Computed values

Task: estimate the r2SCAN result for Sn-119 Moessbauer spectrometry of GdCdSn₂ [P4/mmm].
Answer: Sn isomer shift δ (vs. CaSnO₃ or SnO₂) 2.35 mm/s, tin quadrupole splitting Δ -1.64 mm/s, Sn-site Vzz 19.2 ×10²¹ V/m² and Sn quadrupolar asymmetry parameter ηQ 0.43